DFT results

Calculations on ZnGe₃O₄ (space group Pmm2, No. 25) with r2SCAN (remark: doubtful: it includes the strain energy of another functional's geometry) yield a ΔHf of -1.10 eV per atom.

With r²SCAN+D3(BJ), we obtain for InYSe₃ (space group P3m1, No. 156) a direction-averaged hole mass mh (harmonic mean) of 0.568 m₀.

Calculations on BiBaO₂I (space group Cmcm, No. 63) with HSE06 yield a calculated band gap of 4.06 eV.

With r2SCAN, we obtain for GaPtY₂ (space group Amm2, No. 38) an a-axis lattice constant of 4.395 Å, a b-axis lattice constant of 3.807 Å, a lattice parameter c of 10.91 Å, a density of 8.049 g/cm3, an avg. NN distance rNN of 2.876 Å and an average nearest-neighbor distance around Ga (CN = 2) of 2.762 Å.

With PBEsol, we obtain for PbZrCaO₅ (space group P1̄, No. 2) (+1.2% uniaxial strain parallel to [100]) (remark: without LO-TO splitting) a highest phonon wavenumber at q = 0 (without LO–TO splitting) of 683 cm⁻¹.

Calculations on hexagonal FeGe ((101̄0) plane strained biaxially by -3%) with r2SCAN yield a density of states within about 0.2 eV of the Fermi energy of 0.551 states/eV per atom, a spin polarization ratio near the Fermi energy of -4.29 %, a maximum site-projected spin moment of 2.260 Bohr magnetons, an E_strained − E_unstrained of 21.51 meV/atom and an average in-plane stress (tensile positive) of -8.322 GPa. In the lab, unstrained FeGe (hexagonal, P6/mmm) shows an ordered moment of 1.67 μB (for Fe, 4.2 K).

With PET-MAD-S 1.6 (machine-learned potential), we obtain for ScTlGeCl6 (space group P312) (remark: without LO-TO splitting) a highest phonon wavenumber at q = 0 (without LO–TO splitting) of 292 cm⁻¹.

Calculations on HfIrGe (space group P-6m2) with vdW-DF-cx yield a density of states within about 0.2 eV of the Fermi energy of 0.649 states/eV per atom and a ⟨vF⟩ of 4.372 10⁵ m/s.